Computed values

Crystal	Space group	Case	Theory	Remark	Result
HfRu2IrO8	Immm	N replacing O (NO) (next to 1 Hf and 2 Ru), substituted fraction x = 1/16	PBE	-	density of states within about 0.4 eV of the Fermi energy 0.543 states/eV per atom
Ga4Al2Sb3As3	Cm	(010)-oriented surface, 18.8 Å thick	PET-OMAD-S+D3(BJ) (machine-learned potential)	-	surface energy γ 0.82 J/m^2
NiCo3Si8	Cmmm	neutral antisite Co on the Si sublattice (CoSi) (next to 4 Co), supercell of 24 atoms	PBEsol	doubtful	max. atomic spin moment m_s 0.523 Bohr magnetons
ordered Sn0.5Si0.5O2	I-4	(100)-oriented surface, 13.1 Å thick	HSEsol	-	computed E_g^dir 4.209 eV
MgCdSSe	P3m1	(11-20)-oriented surface, 8.3 Å thick	r2SCAN	-	surface energy γ 0.43 J/m^2
Zr4Al2CN	P-3m1	neutral vacant Zr site (VZr) (next to 3 C), 32-atom cell, μ_i = μ_i(pure element)	LDA	doubtful: it includes the strain energy of another functional's geometry	ΔE_f 6.05 eV
TaN	P63/mmc	(10-10)-oriented surface, 10.2 Å thick	PBE	doubtful: it includes the strain energy of another functional's geometry	surface energy γ 2.15 J/m^2
HfNi4As2	-	film, in (001) orientation,, approximately 8 Å thick, indexed in the ordered unit cell, with Pt on the outermost Ni sites	PBE	-	E_vac − E_F 4.88 eV
Cd3CoSe4	Amm2	-	PBE	-	ΔH_f -0.42 eV/atom
RbInTe2	-	film, in (101) orientation,, ~8 Å thick, outermost Rb replaced by K	HSEsol	-	computed E_g^dir 2.197 eV
Ag5CuSn2	Pm	Au replacing Ag (AuAg) (site 3 of 5), 20% Au doping	PBEsol	-	density of states within about 0.4 eV of the Fermi energy 0.262 states/eV per atom
PbSnSTe	R3m	(11-20)-oriented surface, 4.4 Å thick	HSE06	-	computed band gap 1.84 eV